Simulation summary

Task: estimate the DD-r2SCAN result for the C_{Si}–C_{Si} center in β-N4Si3 (P63/m) (total magnetic moment 1 μB for q = -1 and 0 μB for q = -2, metastable configuration at q = -1) (remark: one charge is never the lowest (negative U)).
Answer: transition level above valence band (-1/-2) 2.03 eV and transition level below conduction band (-1/-2) 4.92 eV